DFT results

Calculations on Cu2AuAl (Fm-3m) (5 GPa) with PBEsol yield an average DOS within approximately ±0.2 eV of the Fermi level of 0.253 states/eV per atom and a Fermi velocity averaged over the Fermi surface of 12.59 10⁵ m/s. Calculations on PaIr3 (Pm-3m) (+2.4% biaxial strain in the (001) plane, other dimensions held) with r²SCAN yield an average DOS within approximately ±0.2 eV of the Fermi level of 0.477 states/eV per atom, a Fermi velocity averaged over the Fermi surface of 6.174 10⁵ m/s, a total energy per atom referenced to zero strain of 35.29 meV per atom and a half-trace of the in-plane stress tensor (compression negative) of 13.24 GPa. Calculations on Fe3Co3Cd2C2 (P4mm) with r²SCAN yield an average DOS within approximately ±0.2 eV of the Fermi level of 0.702 states/eV per atom, a spin polarization around the Fermi energy of -56.14 % and a maximum atom-resolved spin moment of 2.352 μ_B. Calculations on IrCuAl3 (P3m1) (at the lattice parameters of NiCuAl3) with PBE yield an average DOS within approximately ±0.2 eV of the Fermi level of 0.191 states/eV per atom. With PW91, we obtain for L12 PtNi3 (at the lattice parameters of PtCu3) an average DOS within approximately ±0.2 eV of the Fermi level of 1.658 states/eV per atom, a Fermi velocity averaged over the Fermi surface of 2.497 10⁵ m/s, a spin polarization around the Fermi energy of -66.44 % and a maximum atom-resolved spin moment of 0.726 μ_B. Calculations on a free-standing 2D crystal of Hf2VSe6 with PW91 yield an average DOS within approximately ±0.2 eV of the Fermi level of 0.530 states/eV per atom, a spin polarization around the Fermi energy of 83.15 % and a maximum atom-resolved spin moment of 1.219 μ_B. With vdW-DF-C09, we obtain for PtNiGeSi (Pmc21) (-1% biaxial strain in the (001) plane) an average DOS within approximately ±0.2 eV of the Fermi level of 0.244 states/eV per atom. Calculations on BaSrFeBiO6 (F-43m) (4 GPa) with PBEsol (remark: not the ground state; doubtful) yield an average DOS within approximately ±0.2 eV of the Fermi level of 0.172 states/eV per atom and a spin polarization around the Fermi energy of -81.84 %. With PBEsol, we obtain for Mn2CoNi2 (I4mm) (remark: doubtful) an average DOS within approximately ±0.2 eV of the Fermi level of 1.313 states/eV per atom, a spin polarization around the Fermi energy of -7.69 % and a maximum atom-resolved spin moment of 1.150 μ_B. Calculations on Pt2SeTe3 (Pm) with r2SCAN+rVV10 yield an average DOS within approximately ±0.2 eV of the Fermi level of 0.307 states/eV per atom. Calculations on a sheet of MoReS4 with WC yield an average DOS within approximately ±0.2 eV of the Fermi level of 0.555 states/eV per atom. With PBEsol, we obtain for GaCrP (P-62m) an average DOS within approximately ±0.2 eV of the Fermi level of 0.786 states/eV per atom, a spin polarization around the Fermi energy of -3.42 % and a maximum atom-resolved spin moment of 0.433 μ_B. With MS2, we obtain for ZrMoC2 (P4/mmm) (+0.75% biaxial strain in the (001) plane) an average DOS within approximately ±0.2 eV of the Fermi level of 0.424 states/eV per atom and a Fermi velocity averaged over the Fermi surface of 6.313 10⁵ m/s. With PBE, we obtain for copper indium oxide (CuInO2) (P4mm) an average DOS within approximately ±0.2 eV of the Fermi level of 0.295 states/eV per atom and a Fermi velocity averaged over the Fermi surface of 5.677 10⁵ m/s. With revPBE, we obtain for CuZr (Cm) (ε_biax = +3% in the (010) plane) an average DOS within approximately ±0.2 eV of the Fermi level of 1.024 states/eV per atom. With PBE, we obtain for Fe7Co (Im-3m) (-1% uniaxial strain along [110]) an average DOS within approximately ±0.2 eV of the Fermi level of 0.748 states/eV per atom, a spin polarization around the Fermi energy of 25.71 %, a maximum atom-resolved spin moment of 2.441 μ_B, a total energy per atom referenced to zero strain of 0.953 meV per atom and a stress along the uniaxial loading direction (positive for tension) of -2.375 GPa.